Relaxed structures from a DFT study of Mo at the coincidence interface of Rh(111) with N-terminated WC-type TaN(0001)

They can include metastable forms and reference structures, such as a clean host or a free molecule. Learned potentials proposed many of the starting structures, and made any amorphous part.

A periodic cell (MoN52Rh95Ta39), relaxed in r2SCAN with the first 42 atoms held:
187
Lattice="10.7495 0 0 -5.3747 9.3093 0 -5.3747 3.1031 22.7178" pbc="T T T"
Ta 5.364 3.093 19.242
Ta -2.479 3.802 19.221
Ta 3.282 5.258 19.212
Ta -4.564 5.951 19.209
Ta -1.654 6.655 19.212
Ta 1.223 7.398 19.221
Ta -6.622 8.13 19.209
Ta -3.706 8.823 19.209
Ta -0.821 9.541 19.242
Ta -8.687 10.27 19.242
Ta -5.771 10.991 19.212
Ta -2.888 11.704 19.221
Ta 0.41 4.532 19.253
N -2.947 5.473 20.343
N 2.905 6.968 20.343
N -4.964 7.635 20.312
N -4.101 10.463 20.343
N -0.821 3.292 20.441
N 2.099 4.085 20.441
N -5.826 4.811 20.35
N -0.047 6.218 20.441
N -2.087 8.3 20.35
N 0.832 9.041 20.45
N -6.979 9.793 20.35
N -1.27 11.221 20.45
N -9.081 11.952 20.45
Rh 0.444 7.637 22.11
Rh -7.671 12.317 22.11
Rh -2.291 12.259 22.11
Rh 1.814 5.198 22.228
Rh -6.22 5.251 22.236
Rh -3.533 5.37 22.234
Rh -0.868 5.414 22.228
Rh -7.641 7.527 22.234
Rh -2.272 7.739 22.236
Rh -9.038 9.901 22.182
Rh -6.401 9.914 22.236
Rh -3.719 10.006 22.234
Rh -0.965 10.03 22.182
Rh -10.265 12.283 22.182
Rh -5.089 12.293 22.228
Rh -4.964 7.635 22.28
Rh 8.489 1.444 1.685
Rh 0.443 1.458 1.689
Rh 3.117 1.474 1.675
Rh 5.783 1.455 1.693
Rh -0.924 3.769 1.704
Rh 1.759 3.801 1.704
Rh 4.442 3.808 1.683
Rh 7.127 3.758 1.674
Rh -2.3 6.083 1.689
Rh 0.39 6.104 1.702
Rh 3.079 6.139 1.69
Rh 5.767 6.103 1.658
Rh -3.609 8.435 1.668
Rh -0.959 8.427 1.682
Rh 1.729 8.447 1.671
Rh 4.436 8.459 1.654
Rh -0.942 0.698 3.861
Rh 1.752 0.705 3.87
Rh 4.439 0.706 3.864
Rh 7.12 0.699 3.865
Rh -2.289 3.024 3.876
Rh 0.406 3.028 3.885
Rh 3.103 3.03 3.876
Rh 5.785 3.026 3.867
Rh -3.632 5.357 3.869
Rh -0.945 5.356 3.881
Rh 1.755 5.361 3.891
Rh 4.444 5.355 3.866
Rh -4.973 7.686 3.859
Rh -2.282 7.689 3.863
Rh 0.408 7.689 3.871
Rh 3.097 7.688 3.867
Rh -3.634 6.923 6.047
Rh -0.945 6.927 6.045
Rh 4.433 6.937 6.043
Rh -0.938 2.278 6.064
Rh 1.757 2.275 6.058
Rh 4.433 2.27 6.087
Rh 7.119 2.275 6.09
Rh -2.29 4.594 6.071
Rh 0.407 4.602 6.077
Rh 3.084 4.604 6.079
Rh 5.768 4.594 6.071
Rh 1.746 6.931 6.073
Rh -4.965 9.265 6.053
Rh -2.276 9.254 6.064
Rh 0.405 9.258 6.08
Rh 3.091 9.264 6.069
Rh 0.373 1.53 8.241
Rh -2.274 6.21 8.235
Rh 5.781 6.163 8.231
Rh -3.635 8.506 8.227
Rh 1.773 8.513 8.244
Rh 4.437 8.495 8.238
Rh 3.069 1.52 8.281
Rh 5.774 1.515 8.271
Rh 8.45 1.527 8.277
Rh 4.433 3.808 8.264
Rh -0.977 3.876 8.25
Rh 1.723 3.864 8.316
Rh 7.116 3.857 8.283
Rh 3.093 6.125 8.293
Rh 0.447 6.196 8.264
Rh -0.924 8.523 8.256
Rh 0.282 3.147 10.41
Rh 4.486 5.314 10.397
Rh -3.569 5.467 10.443
Rh -0.877 5.547 10.374
Rh -4.966 7.719 10.371
Rh 3.16 7.667 10.382
Rh -2.277 7.807 10.396
Rh 0.486 7.786 10.444
Rh -6.356 10.043 10.448
Rh -3.711 10.079 10.404
Rh 2.956 3.077 10.479
Rh 5.807 3.065 10.486
Rh -2.294 3.153 10.541
Rh 1.748 10.046 10.488
Rh -0.992 10.115 10.503
Mo 1.784 5.473 10.795
N 4.125 1.871 12.227
N 7.032 2.592 12.183
N -0.821 3.246 12.225
N 2.12 4.05 12.233
N 0.021 6.075 12.192
N 2.834 6.832 12.231
N 0.814 9.023 12.185
N 4.936 4.781 12.289
N -2.92 5.452 12.306
N -4.971 7.607 12.332
N -2.098 8.254 12.31
N -6.995 9.727 12.287
N -4.084 10.434 12.316
Ta 5.371 3.066 13.411
Ta -2.474 3.761 13.424
Ta -4.562 5.92 13.431
Ta -1.624 6.604 13.433
Ta 1.219 7.361 13.434
Ta -6.651 8.074 13.436
Ta -0.825 9.497 13.408
Ta 2.061 10.222 13.408
Ta -5.77 10.942 13.428
Ta 2.501 2.354 13.453
Ta 0.42 4.466 13.452
Ta 3.3 5.217 13.483
Ta -3.714 8.787 13.45
N -3.723 2.588 14.898
N -0.824 3.301 14.92
N 2.068 4.027 14.936
N 4.96 4.741 14.93
N -2.891 5.444 14.922
N -0.003 6.162 14.918
N 2.871 6.904 14.925
N -4.971 7.611 14.929
N -2.06 8.316 14.924
N 0.818 9.041 14.902
N -7.037 9.756 14.916
N -4.119 10.477 14.933
N -1.233 11.191 14.911
Ta 2.485 2.364 16.334
Ta 5.376 3.077 16.328
Ta -2.482 3.788 16.326
Ta 0.411 4.508 16.339
Ta 3.301 5.23 16.337
Ta -4.551 5.939 16.324
Ta -1.655 6.651 16.324
Ta 1.231 7.378 16.327
Ta -6.623 8.097 16.322
Ta -3.717 8.806 16.326
Ta -0.827 9.524 16.326
Ta 2.062 10.24 16.324
Ta -5.786 10.955 16.326
N -0.822 3.322 17.742
N 2.061 4.05 17.747
N 4.956 4.751 17.73
N -2.899 5.453 17.72
N -0.008 6.182 17.743
N 2.875 6.92 17.723
N -4.965 7.62 17.713
N -2.059 8.334 17.728
N 0.818 9.058 17.75
N -7.035 9.779 17.726
N -4.119 10.492 17.723
N -3.723 2.602 17.75
N -1.234 11.206 17.752

A periodic cell (MoN52Rh95Ta39), relaxed in r2SCAN with the first 42 atoms held:
187
Lattice="10.7495 0 0 -5.3747 9.3093 0 -5.3747 3.1031 22.7178" pbc="T T T"
Ta 5.364 3.093 19.242
Ta -2.479 3.802 19.221
Ta 3.282 5.258 19.212
Ta -4.564 5.951 19.209
Ta -1.654 6.655 19.212
Ta 1.223 7.398 19.221
Ta -6.622 8.13 19.209
Ta -3.706 8.823 19.209
Ta -0.821 9.541 19.242
Ta -8.687 10.27 19.242
Ta -5.771 10.991 19.212
Ta -2.888 11.704 19.221
Ta 0.41 4.532 19.253
N -2.947 5.473 20.343
N 2.905 6.968 20.343
N -4.964 7.635 20.312
N -4.101 10.463 20.343
N -0.821 3.292 20.441
N 2.099 4.085 20.441
N -5.826 4.811 20.35
N -0.047 6.218 20.441
N -2.087 8.3 20.35
N 0.832 9.041 20.45
N -6.979 9.793 20.35
N -1.27 11.221 20.45
N -9.081 11.952 20.45
Rh 0.444 7.637 22.11
Rh -7.671 12.317 22.11
Rh -2.291 12.259 22.11
Rh 1.814 5.198 22.228
Rh -6.22 5.251 22.236
Rh -3.533 5.37 22.234
Rh -0.868 5.414 22.228
Rh -7.641 7.527 22.234
Rh -2.272 7.739 22.236
Rh -9.038 9.901 22.182
Rh -6.401 9.914 22.236
Rh -3.719 10.006 22.234
Rh -0.965 10.03 22.182
Rh -10.265 12.283 22.182
Rh -5.089 12.293 22.228
Rh -4.964 7.635 22.28
Rh 0.441 1.424 1.696
Rh 3.115 1.442 1.672
Rh 5.782 1.426 1.693
Rh 8.488 1.413 1.684
Rh -0.926 3.74 1.703
Rh 7.127 3.728 1.675
Rh 1.756 3.772 1.702
Rh 4.439 3.777 1.685
Rh -2.3 6.051 1.689
Rh 0.389 6.077 1.703
Rh 3.078 6.111 1.689
Rh 5.766 6.07 1.654
Rh -3.607 8.4 1.652
Rh -0.957 8.397 1.685
Rh 1.726 8.418 1.675
Rh 4.434 8.426 1.653
Rh -0.943 0.643 3.857
Rh 1.748 0.644 3.863
Rh 7.116 0.647 3.867
Rh 4.436 0.654 3.867
Rh -2.29 2.971 3.878
Rh 0.406 2.971 3.882
Rh 3.1 2.972 3.876
Rh 5.782 2.974 3.867
Rh -3.634 5.305 3.871
Rh -0.949 5.308 3.882
Rh 1.754 5.309 3.879
Rh 4.445 5.303 3.864
Rh -4.969 7.631 3.852
Rh -2.287 7.638 3.861
Rh 0.403 7.64 3.877
Rh 3.098 7.635 3.866
Rh 0.402 4.517 6.043
Rh -0.942 2.2 6.066
Rh 1.757 2.195 6.07
Rh 4.433 2.191 6.091
Rh 7.116 2.196 6.09
Rh -2.29 4.516 6.069
Rh 3.084 4.524 6.059
Rh 5.765 4.52 6.072
Rh -3.632 6.847 6.052
Rh -0.939 6.856 6.063
Rh 1.742 6.865 6.062
Rh 4.425 6.864 6.051
Rh -4.967 9.185 6.054
Rh -2.288 9.181 6.05
Rh 0.402 9.182 6.093
Rh 3.097 9.197 6.051
Rh 0.361 1.417 8.247
Rh 3.115 6.045 8.231
Rh -2.284 6.11 8.23
Rh 0.445 6.088 8.242
Rh 5.778 6.083 8.24
Rh -3.627 8.412 8.236
Rh 4.421 8.402 8.24
Rh 3.077 1.401 8.283
Rh 5.771 1.428 8.258
Rh 8.429 1.429 8.277
Rh 1.735 3.708 8.251
Rh 4.428 3.716 8.28
Rh -0.978 3.775 8.251
Rh 7.109 3.767 8.283
Rh -0.89 8.403 8.319
Rh 1.746 8.378 8.302
Rh 0.27 2.991 10.407
Rh 1.787 5.23 10.376
Rh 4.471 5.253 10.425
Rh -3.583 5.378 10.43
Rh -0.88 5.415 10.351
Rh 3.095 7.537 10.421
Rh -4.98 7.632 10.39
Rh -2.268 7.696 10.43
Rh -6.391 9.938 10.425
Rh -3.727 9.965 10.428
Rh 5.803 2.978 10.482
Rh 1.727 9.901 10.46
Rh -0.955 9.969 10.487
Rh 2.995 2.919 10.565
Rh -2.318 3.066 10.56
Mo 0.433 7.651 10.576
N 4.122 1.914 12.194
N 7.05 2.613 12.188
N -0.815 3.291 12.214
N 2.115 4.093 12.211
N 0.011 6.29 12.193
N 0.832 8.999 12.191
N 4.946 4.809 12.295
N -2.941 5.488 12.307
N 2.898 6.968 12.325
N -4.959 7.637 12.349
N -2.1 8.315 12.305
N -6.981 9.781 12.304
N -4.106 10.456 12.313
Ta 2.489 2.402 13.425
Ta 5.376 3.089 13.41
Ta -2.47 3.802 13.423
Ta 0.414 4.54 13.396
Ta 3.292 5.257 13.438
Ta -4.559 5.949 13.449
Ta -1.643 6.656 13.437
Ta -6.622 8.13 13.449
Ta -0.824 9.546 13.422
Ta 2.058 10.259 13.422
Ta -5.769 10.997 13.438
Ta 1.238 7.397 13.479
Ta -3.701 8.827 13.456
N -3.719 2.614 14.901
N -0.817 3.341 14.909
N 2.061 4.063 14.908
N 4.958 4.76 14.925
N -2.891 5.469 14.928
N -0.007 6.192 14.916
N 2.881 6.929 14.943
N -4.962 7.636 14.942
N -2.057 8.352 14.925
N 0.819 9.078 14.915
N -7.036 9.795 14.926
N -4.117 10.512 14.932
N -1.234 11.22 14.901
Ta 2.484 2.389 16.326
Ta 5.375 3.098 16.326
Ta -2.48 3.81 16.325
Ta 0.413 4.531 16.326
Ta 3.301 5.25 16.328
Ta -4.55 5.957 16.327
Ta -1.654 6.673 16.326
Ta 1.233 7.399 16.338
Ta -6.619 8.119 16.331
Ta -3.715 8.831 16.329
Ta -0.826 9.547 16.331
Ta 2.065 10.265 16.33
Ta -5.783 10.983 16.326
N -0.818 3.339 17.74
N 2.061 4.064 17.74
N 4.953 4.763 17.728
N -2.897 5.466 17.721
N -0.008 6.192 17.742
N 2.879 6.931 17.724
N -4.962 7.635 17.716
N -2.058 8.348 17.729
N -7.032 9.794 17.729
N -4.117 10.508 17.722
N -3.722 2.616 17.751
N 0.818 9.073 17.754
N -1.236 11.221 17.751

A periodic cell (MoN52Rh95Ta39), relaxed in r2SCAN with the first 42 atoms held:
187
Lattice="10.7495 0 0 -5.3747 9.3093 0 -5.3747 3.1031 22.7178" pbc="T T T"
Ta 5.364 3.093 19.242
Ta -2.479 3.802 19.221
Ta 3.282 5.258 19.212
Ta -4.564 5.951 19.209
Ta -1.654 6.655 19.212
Ta 1.223 7.398 19.221
Ta -6.622 8.13 19.209
Ta -3.706 8.823 19.209
Ta -0.821 9.541 19.242
Ta -8.687 10.27 19.242
Ta -5.771 10.991 19.212
Ta -2.888 11.704 19.221
Ta 0.41 4.532 19.253
N -2.947 5.473 20.343
N 2.905 6.968 20.343
N -4.964 7.635 20.312
N -4.101 10.463 20.343
N -0.821 3.292 20.441
N 2.099 4.085 20.441
N -5.826 4.811 20.35
N -0.047 6.218 20.441
N -2.087 8.3 20.35
N 0.832 9.041 20.45
N -6.979 9.793 20.35
N -1.27 11.221 20.45
N -9.081 11.952 20.45
Rh 0.444 7.637 22.11
Rh -7.671 12.317 22.11
Rh -2.291 12.259 22.11
Rh 1.814 5.198 22.228
Rh -6.22 5.251 22.236
Rh -3.533 5.37 22.234
Rh -0.868 5.414 22.228
Rh -7.641 7.527 22.234
Rh -2.272 7.739 22.236
Rh -9.038 9.901 22.182
Rh -6.401 9.914 22.236
Rh -3.719 10.006 22.234
Rh -0.965 10.03 22.182
Rh -10.265 12.283 22.182
Rh -5.089 12.293 22.228
Rh -4.964 7.635 22.28
Rh 0.449 1.406 1.688
Rh 3.122 1.423 1.672
Rh 5.788 1.41 1.693
Rh 8.496 1.394 1.68
Rh -0.917 3.72 1.71
Rh 7.136 3.711 1.675
Rh 1.762 3.754 1.703
Rh 4.446 3.762 1.685
Rh -2.29 6.032 1.69
Rh 0.397 6.06 1.705
Rh 3.085 6.094 1.692
Rh 5.774 6.051 1.656
Rh -3.599 8.382 1.655
Rh -0.951 8.381 1.685
Rh 1.734 8.401 1.675
Rh 4.443 8.408 1.657
Rh -0.929 0.611 3.861
Rh 1.764 0.611 3.869
Rh 4.448 0.625 3.869
Rh 7.131 0.617 3.86
Rh -2.274 2.938 3.873
Rh 0.423 2.938 3.884
Rh 3.113 2.942 3.872
Rh 5.793 2.942 3.867
Rh -3.619 5.273 3.872
Rh -0.933 5.274 3.885
Rh 1.767 5.277 3.886
Rh 4.456 5.271 3.866
Rh -4.956 7.599 3.856
Rh -2.273 7.607 3.859
Rh 0.418 7.61 3.875
Rh 3.11 7.604 3.872
Rh -3.608 6.798 6.05
Rh -0.921 6.796 6.047
Rh 4.446 6.817 6.049
Rh 4.45 2.145 6.096
Rh -0.924 2.158 6.067
Rh 1.764 2.157 6.059
Rh 7.139 2.161 6.071
Rh -2.272 4.47 6.074
Rh 0.422 4.476 6.071
Rh 3.102 4.475 6.068
Rh 5.784 4.471 6.07
Rh 1.758 6.819 6.068
Rh -4.944 9.142 6.053
Rh -2.256 9.136 6.072
Rh 0.421 9.143 6.086
Rh 3.104 9.156 6.064
Rh 3.132 5.992 8.244
Rh 5.801 6.022 8.233
Rh -2.246 6.051 8.243
Rh -3.614 8.351 8.228
Rh 4.445 8.352 8.232
Rh 3.123 1.321 8.307
Rh 5.767 1.348 8.303
Rh 0.394 1.351 8.255
Rh 8.444 1.383 8.273
Rh 1.777 3.633 8.275
Rh -0.941 3.708 8.261
Rh 4.459 3.661 8.268
Rh 7.125 3.71 8.28
Rh 0.477 6.018 8.254
Rh 1.779 8.341 8.258
Rh -0.893 8.353 8.258
Rh 0.315 2.883 10.427
Rh 1.856 5.102 10.435
Rh 4.519 5.199 10.411
Rh -3.559 5.326 10.428
Rh -0.844 5.307 10.392
Rh 3.139 7.491 10.416
Rh -4.965 7.571 10.373
Rh -2.225 7.616 10.364
Rh -6.38 9.874 10.418
Rh 1.733 9.87 10.425
Rh 3.114 2.787 10.481
Rh 5.822 2.891 10.505
Rh -2.286 3.025 10.54
Rh 0.498 7.516 10.526
Rh -3.663 9.873 10.467
Mo -0.895 9.819 10.67
N 4.112 1.895 12.213
N 7.014 2.651 12.203
N -0.841 3.317 12.216
N 2.077 4.131 12.245
N -0.065 6.285 12.194
N -2.019 8.452 12.233
N 0.711 9.147 12.156
N 4.929 4.848 12.311
N -2.948 5.501 12.305
N 2.888 6.989 12.311
N -4.981 7.666 12.338
N -7 9.812 12.297
N -4.097 10.514 12.291
Ta 2.475 2.441 13.444
Ta 5.357 3.132 13.43
Ta -2.49 3.824 13.426
Ta 0.386 4.577 13.393
Ta 3.271 5.283 13.439
Ta -4.556 5.988 13.448
Ta -1.676 6.713 13.418
Ta 1.206 7.445 13.422
Ta -6.641 8.166 13.444
Ta -3.71 8.854 13.431
Ta 2.048 10.292 13.416
Ta -5.773 11.02 13.434
Ta -0.84 9.591 13.5
N -3.732 2.638 14.902
N -0.83 3.363 14.909
N 2.049 4.092 14.919
N 4.949 4.784 14.93
N -2.904 5.494 14.927
N -0.019 6.227 14.895
N 2.863 6.953 14.928
N -4.967 7.662 14.935
N -2.074 8.373 14.925
N 0.815 9.094 14.914
N -7.042 9.812 14.925
N -4.13 10.533 14.921
N -1.248 11.254 14.927
Ta 2.474 2.409 16.332
Ta 5.367 3.117 16.335
Ta -2.487 3.828 16.324
Ta 0.403 4.552 16.324
Ta 3.291 5.271 16.328
Ta -4.558 5.976 16.326
Ta -1.663 6.691 16.321
Ta 1.225 7.416 16.326
Ta -6.627 8.135 16.325
Ta -3.724 8.847 16.325
Ta -0.834 9.565 16.348
Ta 2.059 10.28 16.329
Ta -5.792 10.998 16.324
N -0.823 3.349 17.739
N 2.054 4.077 17.74
N 4.948 4.776 17.729
N -2.902 5.478 17.72
N -0.013 6.207 17.738
N 2.871 6.943 17.721
N -4.967 7.647 17.714
N -2.066 8.356 17.73
N -7.037 9.804 17.728
N -4.122 10.518 17.722
N -3.726 2.625 17.752
N 0.817 9.08 17.754
N -1.242 11.234 17.756

A periodic cell (MoN52Rh95Ta39), relaxed in r2SCAN with the first 42 atoms held:
187
Lattice="10.7495 0 0 -5.3747 9.3093 0 -5.3747 3.1031 22.7178" pbc="T T T"
Ta 5.364 3.093 19.242
Ta -2.479 3.802 19.221
Ta 3.282 5.258 19.212
Ta -4.564 5.951 19.209
Ta -1.654 6.655 19.212
Ta 1.223 7.398 19.221
Ta -6.622 8.13 19.209
Ta -3.706 8.823 19.209
Ta -0.821 9.541 19.242
Ta -8.687 10.27 19.242
Ta -5.771 10.991 19.212
Ta -2.888 11.704 19.221
Ta 0.41 4.532 19.253
N -2.947 5.473 20.343
N 2.905 6.968 20.343
N -4.964 7.635 20.312
N -4.101 10.463 20.343
N -0.821 3.292 20.441
N 2.099 4.085 20.441
N -5.826 4.811 20.35
N -0.047 6.218 20.441
N -2.087 8.3 20.35
N 0.832 9.041 20.45
N -6.979 9.793 20.35
N -1.27 11.221 20.45
N -9.081 11.952 20.45
Rh 0.444 7.637 22.11
Rh -7.671 12.317 22.11
Rh -2.291 12.259 22.11
Rh 1.814 5.198 22.228
Rh -6.22 5.251 22.236
Rh -3.533 5.37 22.234
Rh -0.868 5.414 22.228
Rh -7.641 7.527 22.234
Rh -2.272 7.739 22.236
Rh -9.038 9.901 22.182
Rh -6.401 9.914 22.236
Rh -3.719 10.006 22.234
Rh -0.965 10.03 22.182
Rh -10.265 12.283 22.182
Rh -5.089 12.293 22.228
Rh -4.964 7.635 22.28
Rh 0.445 1.423 1.692
Rh 3.119 1.44 1.671
Rh 5.785 1.428 1.697
Rh 8.492 1.412 1.683
Rh -0.921 3.742 1.702
Rh 7.129 3.73 1.672
Rh 1.759 3.773 1.701
Rh 4.445 3.779 1.683
Rh -2.298 6.054 1.692
Rh 0.392 6.077 1.701
Rh 3.084 6.114 1.692
Rh 5.769 6.072 1.657
Rh -3.603 8.401 1.657
Rh -0.956 8.4 1.683
Rh 1.732 8.421 1.672
Rh 4.44 8.428 1.657
Rh -0.94 0.648 3.867
Rh 1.759 0.649 3.874
Rh 4.445 0.658 3.871
Rh 7.122 0.652 3.871
Rh -2.275 2.979 3.854
Rh 0.413 2.974 3.884
Rh 3.096 2.981 3.854
Rh 5.788 2.974 3.871
Rh -3.625 5.305 3.875
Rh -0.939 5.307 3.884
Rh 1.758 5.311 3.883
Rh 4.448 5.302 3.867
Rh -4.964 7.634 3.857
Rh -2.275 7.642 3.868
Rh 0.41 7.632 3.854
Rh 3.099 7.638 3.874
Rh -0.939 2.207 6.066
Rh 1.766 2.205 6.071
Rh 4.452 2.193 6.101
Rh 7.114 2.199 6.102
Rh -2.284 4.519 6.072
Rh 0.409 4.53 6.069
Rh 3.096 4.525 6.066
Rh 5.774 4.522 6.069
Rh -3.62 6.846 6.056
Rh -0.928 6.86 6.066
Rh 1.746 6.869 6.07
Rh 4.431 6.864 6.056
Rh -4.955 9.192 6.055
Rh -2.265 9.181 6.069
Rh 0.413 9.2 6.101
Rh 3.095 9.198 6.068
Rh 0.377 1.419 8.243
Rh -2.268 6.115 8.243
Rh 3.121 6.06 8.242
Rh 5.787 6.078 8.235
Rh -3.618 8.414 8.234
Rh 4.436 8.41 8.234
Rh 3.106 1.411 8.281
Mo 5.785 1.428 8.322
Rh 8.42 1.442 8.282
Rh 1.75 3.711 8.254
Rh 4.453 3.702 8.282
Rh -0.97 3.779 8.254
Rh 7.108 3.756 8.282
Rh 0.45 6.102 8.253
Rh -0.894 8.448 8.283
Rh 1.764 8.426 8.281
Rh 0.287 2.977 10.4
Rh 1.816 5.2 10.399
Rh 4.497 5.255 10.418
Rh -3.572 5.39 10.43
Rh -0.874 5.413 10.401
Rh 3.145 7.55 10.431
Rh -4.965 7.634 10.375
Rh -2.263 7.709 10.417
Rh -6.381 9.937 10.417
Rh -3.719 9.961 10.43
Rh 5.821 2.987 10.477
Rh 1.743 9.924 10.477
Rh -0.959 9.987 10.476
Rh 3.01 2.914 10.559
Rh -2.29 3.087 10.56
Rh 0.51 7.588 10.558
N 4.126 1.918 12.198
N 7.038 2.62 12.199
N -0.828 3.276 12.217
N 2.116 4.088 12.217
N -0.058 6.231 12.217
N 0.815 9.056 12.198
N 4.933 4.812 12.303
N -2.949 5.478 12.313
N 2.909 6.966 12.314
N -4.964 7.635 12.346
N -2.095 8.307 12.303
N -6.982 9.784 12.303
N -4.105 10.459 12.313
Ta 2.492 2.398 13.432
Ta 5.367 3.097 13.419
Ta -2.48 3.796 13.432
Ta 0.41 4.532 13.39
Ta 3.28 5.259 13.443
Ta -4.565 5.948 13.449
Ta -1.654 6.654 13.443
Ta 1.217 7.403 13.432
Ta -6.626 8.133 13.449
Ta -3.703 8.825 13.449
Ta -0.826 9.543 13.419
Ta 2.063 10.265 13.419
Ta -5.769 10.992 13.443
N -3.723 2.614 14.905
N -0.82 3.338 14.912
N 2.059 4.064 14.912
N 4.953 4.762 14.93
N -2.898 5.465 14.933
N -0.009 6.194 14.912
N 2.872 6.931 14.933
N -4.965 7.635 14.941
N -2.06 8.351 14.929
N 0.816 9.071 14.905
N -7.037 9.792 14.93
N -4.118 10.511 14.933
N -1.237 11.221 14.905
Ta 2.482 2.389 16.328
Ta 5.372 3.098 16.329
Ta -2.482 3.809 16.328
Ta 0.41 4.532 16.325
Ta 3.297 5.252 16.328
Ta -4.553 5.957 16.329
Ta -1.656 6.672 16.328
Ta 1.23 7.398 16.328
Ta -6.623 8.118 16.329
Ta -3.717 8.83 16.329
Ta -0.828 9.546 16.329
Ta 2.061 10.262 16.329
Ta -5.785 10.981 16.328
N -0.819 3.338 17.741
N 2.059 4.064 17.741
N 4.951 4.763 17.729
N -2.9 5.466 17.723
N -0.008 6.193 17.741
N 2.874 6.931 17.723
N -4.964 7.635 17.716
N -2.06 8.348 17.729
N -7.034 9.793 17.729
N -4.118 10.508 17.723
N -3.724 2.615 17.752
N 0.817 9.07 17.752
N -1.237 11.22 17.752
